Calculated properties

When Lu2MnIr4As3 in P-4m2, No. 115 is calculated with SevenNet-l3i5 (machine-learned potential) (remark: not the ground state; doubtful: it relaxed to a cell whose proportions differ from the given one's by over 8%), the formation energy is -0.67 eV/atom.